Relaxed structures from a DFT study of N on O's site near the interface of Al2O3 on Al0.25Ga0.75N(0001)

They can include metastable forms and reference structures, such as a clean host or a free molecule. Learned potentials proposed many of the starting structures, and made any amorphous part.

A periodic cell (Al142Ga112H8N151O157, charge +2, net moment 1 μB), relaxed in HSE06:
570
Lattice="11.037 11.47 0 -11.92 11.47 0 -0.3357 -0.4538 23.5157" pbc="T T T"
N 3.059 12.359 0.039
N 5.151 14.649 0.043
N -6.33 14.655 0.041
N 0.384 21.554 0.045
N 2.548 3.986 0.125
N -3.606 5.483 0.09
N -4.523 8.619 0.096
N 2.11 15.46 0.094
N -0.949 16.253 0.109
N -4.061 16.964 0.067
N 0.378 1.671 0.21
N -0.502 4.772 0.154
N 4.723 6.294 0.208
N 6.931 8.593 0.188
N -7.5 9.322 0.221
N 0.815 10.044 0.154
N -0.077 13.14 0.221
N -3.191 13.878 0.186
N 8.313 13.859 0.187
N 4.289 17.777 0.171
N 1.75 7.065 0.311
N 3.962 9.337 0.27
N -2.36 10.909 0.294
N 9.132 10.91 0.33
N -5.364 11.637 0.294
N 6.108 11.634 0.331
N 1.31 18.547 0.265
N -1.862 19.307 0.312
N -1.421 7.805 0.37
Ga -4.913 6.788 0.742
Ga -8.887 10.617 0.739
Al -6.73 12.928 0.721
Ga -9.714 13.632 0.723
Ga 1.739 13.658 0.746
Ga -4.569 15.198 0.709
Ga 6.939 15.181 0.715
Ga -0.973 2.985 0.79
Ga 1.248 5.234 0.837
Al -5.785 9.835 0.828
Ga 2.577 10.611 0.803
Ga -0.526 11.323 0.825
Al 4.754 12.928 0.755
Ga -1.435 14.476 0.77
Ga -7.588 15.935 0.774
Ga 3.894 15.955 0.758
Ga 0.797 16.725 0.796
Ga -2.333 17.468 0.804
Ga -5.369 18.233 0.784
Al 3.061 19.049 0.829
Ga -0.071 19.82 0.841
Ga -0.943 22.798 0.806
Ga -1.887 5.97 0.854
Al 3.501 7.569 0.864
Ga 0.362 8.307 0.924
Ga -2.799 9.084 0.887
Ga 8.683 9.083 0.898
Al 5.684 9.834 0.878
Al -3.624 12.18 0.875
Al 7.864 12.177 0.898
N -0.954 2.963 2.733
N 4.317 4.49 2.731
N -4.947 6.806 2.706
N 6.524 6.798 2.737
N 3.401 7.56 2.748
N -5.807 9.887 2.719
N -8.917 10.664 2.702
N 2.557 10.669 2.746
N -6.742 12.862 2.664
N 4.734 12.866 2.682
N -9.759 13.633 2.7
N 1.716 13.641 2.705
N -1.401 14.439 2.713
N -4.523 15.198 2.696
N 6.96 15.192 2.7
N 3.881 15.965 2.712
N 0.806 16.77 2.745
N 2.965 19.031 2.715
N -0.964 22.836 2.748
N 1.246 5.294 2.782
N -1.861 6 2.795
N 0.395 8.291 2.843
N -2.75 9.085 2.806
N 8.729 9.086 2.812
N 5.664 9.891 2.758
N -0.532 11.365 2.761
N -3.672 12.146 2.752
N 7.807 12.148 2.772
N -2.303 17.482 2.756
N -0.042 19.775 2.781
Ga -7.6 9.366 3.33
Al -5.414 11.648 3.326
Al 6.068 11.651 3.349
Al -8.47 12.395 3.33
Ga -6.283 14.661 3.323
Ga 5.199 14.669 3.328
Ga 2.115 15.452 3.342
Ga 4.322 17.762 3.338
Ga 0.376 1.688 3.364
Ga 2.556 3.965 3.357
Ga -0.521 4.738 3.41
Ga -3.651 5.506 3.364
Ga 4.757 6.28 3.361
Al 1.691 7.033 3.405
Ga -1.417 7.798 3.405
Ga -4.522 8.579 3.399
Ga 6.959 8.576 3.409
Ga 3.875 9.361 3.365
Ga 0.808 10.111 3.415
Ga -2.319 10.881 3.398
Ga 9.172 10.884 3.395
Al 3.005 12.403 3.35
Ga -0.078 13.165 3.359
Ga -3.187 13.942 3.35
Ga 8.299 13.941 3.369
Ga -0.966 16.219 3.376
Ga -4.085 16.975 3.358
Al 1.248 18.516 3.361
Ga -1.845 19.275 3.376
Ga 0.378 21.583 3.387
N -5.403 11.645 5.228
N 6.078 11.65 5.246
N -8.517 12.366 5.248
N 0.312 1.722 5.321
N -2.699 2.479 5.326
N 2.54 3.973 5.309
N -3.674 5.547 5.317
N -6.682 6.317 5.298
N 4.79 6.313 5.317
N 1.664 7.029 5.298
N -4.493 8.56 5.35
N -7.638 9.387 5.284
N 3.838 9.383 5.31
N -10.653 10.128 5.333
N -2.311 10.834 5.348
N 9.172 10.84 5.346
N 2.963 12.369 5.26
N -0.132 13.191 5.312
N -3.144 13.944 5.307
N -6.282 14.684 5.279
N 5.201 14.688 5.282
N 2.104 15.449 5.291
N -0.995 16.178 5.332
N -4.113 17.016 5.309
N 1.224 18.507 5.26
N -1.887 19.31 5.324
N -0.555 4.707 5.365
N -1.451 7.836 5.351
N 6.986 8.562 5.357
N 0.822 10.123 5.355
Ga -4.066 3.739 5.926
Ga 4.314 4.505 5.898
Ga -1.882 6.025 5.938
Al -4.952 6.809 5.913
Al 6.525 6.806 5.91
Ga -8.05 7.584 5.903
Ga 3.426 7.579 5.93
Ga 0.342 8.321 5.948
Al -2.752 9.082 5.938
Al 8.732 9.087 5.926
Ga -5.849 9.867 5.905
Ga 5.63 9.869 5.917
Al -8.928 10.631 5.912
Al 2.55 10.631 5.926
Ga -3.642 12.149 5.916
Ga 7.843 12.151 5.927
Ga -6.747 12.897 5.892
Ga 4.734 12.902 5.901
Ga 1.653 13.665 5.938
Al -1.423 14.429 5.935
Ga -4.512 15.204 5.91
Ga 3.878 15.983 5.886
Ga 0.778 16.727 5.934
Ga -2.32 17.499 5.91
Ga -0.096 19.8 5.921
Ga -0.089 -0.082 5.959
Ga 2.096 2.189 5.951
Al -0.977 2.957 5.959
Ga 1.22 5.248 5.97
Ga -0.536 11.387 5.959
N 4.254 4.499 7.84
N -4.954 6.813 7.805
N 6.519 6.811 7.797
N -2.741 9.096 7.835
N 8.741 9.106 7.822
N -8.919 10.61 7.814
N 2.562 10.609 7.823
N -6.768 12.918 7.844
N -1.436 14.379 7.846
N 3.822 15.974 7.829
N -2.315 17.489 7.849
N -0.066 -0.045 7.918
N 2.051 2.231 7.933
N -0.991 2.911 7.873
N -4.049 3.713 7.882
N 1.236 5.227 7.948
N -1.876 6.017 7.883
N -8.054 7.624 7.86
N 3.418 7.623 7.884
N 0.336 8.312 7.9
N -5.901 9.875 7.855
N 5.575 9.88 7.863
N -0.508 11.42 7.915
N -3.648 12.176 7.874
N 7.834 12.183 7.885
N 4.715 12.922 7.851
N 1.61 13.703 7.913
N -4.497 15.175 7.863
N 0.797 16.7 7.907
N -0.105 19.793 7.87
Ga -6.727 6.305 8.413
Ga 4.747 6.301 8.419
Ga -4.532 8.622 8.45
Ga 6.951 8.621 8.432
Al -3.188 13.921 8.442
Ga -6.307 14.708 8.433
Ga 5.178 14.711 8.435
Al 0.32 1.694 8.543
Al -2.743 2.455 8.466
Al 2.558 3.975 8.492
Ga -0.589 4.724 8.522
Ga -3.652 5.535 8.489
Ga 1.665 7.05 8.525
Ga -1.435 7.798 8.52
Al -7.631 9.383 8.454
Al 3.848 9.38 8.471
Ga -10.678 10.1 8.521
Ga 0.805 10.095 8.522
Ga -2.297 10.886 8.484
Ga 9.185 10.893 8.492
Ga -5.432 11.662 8.49
Ga 6.053 11.664 8.498
Ga -8.529 12.391 8.499
Ga 2.95 12.395 8.493
Al -0.122 13.166 8.516
Al 2.118 15.449 8.457
Ga -1.028 16.196 8.479
Ga -4.09 16.999 8.455
Ga 1.221 18.527 8.48
Ga -1.874 19.27 8.488
N -6.724 6.286 10.342
N 4.749 6.284 10.341
N -3.171 13.941 10.327
N -2.726 2.479 10.353
N 2.625 3.99 10.414
N -4.563 8.706 10.394
N 6.922 8.703 10.367
N -7.644 9.418 10.353
N 3.839 9.417 10.37
N -2.278 10.883 10.428
N 9.198 10.896 10.439
N -6.339 14.748 10.373
N 5.147 14.747 10.375
N 2.187 15.464 10.368
N -1.07 16.18 10.448
N -4.128 17.016 10.403
N -1.88 19.241 10.435
N 0.288 1.694 10.501
N -0.639 4.712 10.501
N -3.695 5.558 10.451
N 1.669 7.023 10.513
N -1.439 7.773 10.478
N 0.847 10.047 10.485
N -10.645 10.054 10.489
N -5.48 11.674 10.45
N 6.007 11.678 10.461
N -8.558 12.361 10.472
N 2.921 12.368 10.462
N -0.152 13.165 10.468
N 1.219 18.503 10.453
Ga -4.094 3.726 10.923
Ga 1.198 5.196 10.927
Ga -8.023 7.603 10.922
Ga -4.536 15.197 10.896
Ga 0.761 16.678 10.86
Ga 2.081 2.221 11.042
Al -1.048 2.939 11.045
Al 4.363 4.569 10.99
Ga -5.002 6.889 10.994
Ga 6.486 6.873 10.95
Ga 3.477 7.601 10.976
Ga -2.753 9.12 11.011
Ga 8.729 9.118 10.979
Al -5.915 9.919 10.994
Al 5.58 9.911 10.983
Ga -3.657 12.155 11.034
Ga -6.802 12.986 11.016
Ga 4.675 12.985 11.014
Ga 1.637 13.705 11.012
Al -1.489 14.414 10.995
Al 3.916 16.03 10.962
Ga 0.324 8.269 11.148
Al -8.943 10.604 11.099
Al 2.543 10.613 11.098
Ga -0.512 11.299 11.12
Ga 7.823 12.162 11.059
Ga -0.126 19.739 11.118
Ga -1.972 6.034 11.208
Ga -11.998 11.294 11.168
Ga -2.405 17.495 11.153
H -3.641 12.128 12.565
H 7.847 12.193 12.601
O 6.563 7.357 12.718
O -7.707 7.47 12.74
O -6.219 9.911 12.739
O 5.313 9.915 12.727
O -4.604 14.881 12.736
O 4.212 16.198 12.745
O 0.658 16.471 12.701
O 1.038 4.952 12.77
O -4.942 7.414 12.78
O 3.838 7.489 12.785
O -7.163 13.486 12.845
O 4.306 13.479 12.845
O -1.536 14.477 12.819
O 6.875 14.875 12.767
O -7.223 16.239 12.762
O -2.887 20.455 12.805
O -1.095 2.96 12.885
O -2.453 8.985 12.854
O -0.238 10.716 12.915
O -8.923 10.79 12.897
O 2.578 10.835 12.901
O 1.457 13.902 12.938
O 1.903 2.382 12.986
O -2.948 17.614 12.99
O -0.244 19.374 13.018
O -0.714 22.214 12.979
O -2.536 6.179 13.067
O 0.183 7.89 13.075
Al -3.799 19.146 13.536
Al 0.536 3.428 13.629
Al -3.387 7.712 13.623
Al 5.23 14.848 13.631
Al -6.24 14.877 13.619
Al 0.079 14.976 13.562
Al -6.305 8.297 13.655
Al 5.294 8.299 13.689
Al -3.174 14.383 13.71
Al 3.401 17.468 13.722
Al -2.746 2.879 13.773
Al 3.958 6.05 13.808
Al 0.783 6.369 13.804
Al 4.153 10.743 13.822
Al 0.326 17.865 13.753
Al -0.901 9.289 13.872
Al -7.37 10.764 13.868
Al -1.381 20.682 13.917
Al -8.562 13.599 13.981
Al 2.886 13.62 13.957
Al 1.111 11.218 14.141
Al -10.359 11.146 14.162
O -3.291 12.786 14.502
O 8.24 12.779 14.641
O -0.868 16.974 14.639
O 1.878 17.631 14.644
O 2.365 6.158 14.663
O 6.932 8.574 14.748
O -0.439 5.572 14.752
Al -2.216 5.757 14.836
O -6.526 6.718 14.833
O -6.369 11.867 14.833
O 5.055 11.883 14.837
O -0.131 12.376 14.81
Al -2.637 17.224 14.781
O 5.07 6.793 14.923
O -7.283 9.298 14.88
O 4.213 9.32 14.86
O -7.78 14.978 14.851
O 3.695 14.953 14.878
O 0.452 0.835 15.032
O -4.545 8.499 14.953
O -8.786 12.111 14.981
O 2.602 12.203 15.008
O -2.896 15.457 15.037
O -2.403 19.126 14.988
O -2.489 4.009 15.069
O -2.127 7.635 15.143
O 0.72 9.728 15.104
O -2.001 10.207 15.083
O 9.468 10.219 15.094
Al -1.843 11.944 15.126
O -5.243 14.415 15.084
O 6.24 14.378 15.092
O 0.286 21.128 15.112
Al 9.731 11.932 15.233
O 0.343 14.9 15.295
O 0.758 3.384 15.377
Al 6.583 12.543 15.432
Al -4.877 12.595 15.403
O -4.425 17.336 15.523
O -4.028 5.854 15.683
Al 8.01 9.536 15.814
Al -5.23 7.09 15.9
Al -3.44 9.568 15.91
Al 6.488 7.252 16.002
Al -4.002 4.102 16.226
Al -4.415 15.626 16.182
Al -0.001 13.443 16.315
Al -0.608 16.25 16.294
Al -0.148 4.755 16.355
Al 2.341 6.302 16.442
O 7.257 11.002 16.38
O -4.139 11.102 16.353
Al -7.375 12.219 16.375
Al 4.035 12.246 16.376
Al 1.868 17.806 16.417
Al 4.012 9.02 16.541
Al 0.547 1.933 16.556
Al -7.471 9.022 16.585
O -1.702 12.808 16.626
Al -7.539 15.314 16.59
Al 3.879 15.304 16.614
O 2.495 8.078 16.708
Al 0.998 9.085 16.698
O 2.05 19.555 16.721
O -1.15 1.252 16.776
O -2.216 17.189 16.831
Al 0.528 20.583 16.756
O -1.787 5.727 16.945
Al -2.314 18.965 16.918
O 0.779 6.037 17.035
Al -1.911 7.494 16.952
O 7.951 8.193 16.99
O -5.745 12.83 17.043
O 5.702 12.786 17.047
O 0.288 17.567 16.964
O -8.088 13.723 17.14
O -6.184 7.875 17.197
O 5.287 7.958 17.226
O -5.97 15.89 17.242
O 3.309 5.103 17.298
O -0.597 8.663 17.295
O -7.456 10.654 17.312
O 3.896 10.656 17.311
O 3.394 13.737 17.284
O 5.467 15.851 17.261
O 2.828 16.596 17.285
O -1.126 20.246 17.295
O -3.276 8.653 17.458
O 0.933 12.563 17.466
O -0.632 14.871 17.489
O -0.224 3.391 17.556
O -2.99 3.644 17.679
O -3.414 15.167 17.661
Al 6.743 11.738 17.913
Al -4.705 11.788 17.898
Al -2.278 13.855 17.886
Al -1.852 2.337 17.955
O -10.402 12.792 17.999
O -9.898 9.798 18.327
O 1.474 9.786 18.326
Al -2.383 5.144 18.595
Al 1.377 11.493 18.635
Al -2.835 16.717 18.554
O 8.065 12.535 18.651
O -3.385 12.578 18.673
Al -8.609 13.697 18.833
Al 5.061 7.587 18.946
O -2.187 18.603 18.88
O -1.72 7.14 18.999
Al -6.379 7.558 18.952
Al -1.173 8.865 18.959
O -5.366 10.551 18.958
Al 3.118 13.802 19.048
Al -1.62 20.663 18.988
O 5.917 10.692 19.08
Al -10.364 11.369 19.086
Al -6.013 16.025 19.059
Al 5.517 16.033 19.068
O 2.123 3.576 19.215
O -7.686 8.733 19.215
O 8.706 10.009 19.221
Al -7.242 10.555 19.217
Al 4.128 10.557 19.219
O 1.741 14.995 19.196
Al 2.489 16.707 19.217
O -1.045 22.375 19.197
Al 0.299 3.324 19.336
Al 2.956 5.196 19.251
O 4.661 5.927 19.315
O 3.723 8.749 19.26
Al -4.009 9.386 19.297
O -2.263 10.2 19.326
Al -0.121 14.862 19.275
O 4.235 17.356 19.302
O 1.729 6.563 19.427
O 2.933 12.002 19.386
O -1.249 13.481 19.372
O -1.251 16.305 19.449
O 1.277 18.037 19.366
O -0.916 2.04 19.486
O -0.813 4.817 19.509
O -8.439 11.975 19.451
O -7.113 14.675 19.534
Al 1.539 19.85 19.499
O -3.897 5.087 19.602
Al 1.955 8.366 19.556
Al 9.427 11.833 19.576
O 4.553 14.643 19.636
O -4.372 16.588 19.579
Al -0.112 6.489 19.744
O -4.862 7.908 19.677
Al 7.133 9.59 19.721
Al -2.076 11.979 19.687
Al -0.604 18.043 19.665
O 6.483 8.016 19.811
O -0.283 19.89 19.948
O 0.168 8.428 20.002
O 0.293 11.549 20.102
O -10.279 11.112 20.991
O 2.643 16.488 21.143
O 0.568 3.497 21.224
O 3.066 5.016 21.181
O -4.036 9.587 21.192
O -7.398 10.526 21.162
O 3.944 10.564 21.169
N 0.958 11.108 21.189
O -5.198 13.468 21.23
O 0.125 15.005 21.169
O -9.374 8.604 21.313
O 8.887 11.978 21.306
O 6.326 13.423 21.294
O 2.989 13.661 21.33
O 2.063 8.63 21.375
O -2.584 12.041 21.37
O -8.491 13.661 21.41
Al -6.682 14.333 21.432
O -6.113 16.157 21.423
O -1.099 17.737 21.431
O -2.506 3.742 21.503
O -0.606 6.246 21.498
O -6.595 7.569 21.5
O 7.244 9.672 21.492
Al -8.683 11.83 21.516
Al 4.896 14.342 21.53
O -2.967 15.226 21.469
O 5.401 16.162 21.468
Al -4.318 16.518 21.518
Al -3.846 5.022 21.569
O -3.421 6.799 21.6
O 4.817 7.572 21.601
Al -4.776 8.013 21.612
Al 2.759 11.873 21.639
O -3.897 18.313 21.603
O -1.879 20.652 21.605
Al 0.071 20.983 21.61
O -1.415 9.103 21.709
Al 1.81 15.031 21.732
Al -1.31 15.927 21.714
Al 2.261 3.534 21.759
Al -0.85 4.42 21.769
Al 6.632 7.991 21.763
Al 0.423 9.343 21.777
Al -3.605 13.53 21.833
Al 7.947 13.48 21.813
Al 4.06 17.297 21.821
Al 4.476 5.813 21.857
Al -7.752 8.922 21.875
Al 3.688 8.938 21.932
Al -2.697 10.355 21.984
Al 8.766 10.373 22.028
Al -2.277 18.918 22
Al -1.833 7.382 22.069
H 0.026 1.205 22.706
H -0.443 12.679 22.719
H 1.367 6.617 22.809
H -5.686 11.183 22.784
H 5.821 11.173 22.824
H 0.94 18.118 22.762
N -8.736 11.892 23.509
